Calculated properties

1. monoclinic Ga$_2$O$_3$, (Ti$_\text{Ga}$–Li$_\text{Ga}$) defect complex, charge -1, on the Ga site with 6 O at 1.94 to 2.07 Å, atom: Ti with 6 O at 1.79 to 2.21 Å, part of the defect: r2SCAN meta-GGA Ti Bader charge q (ground state) 2.32 e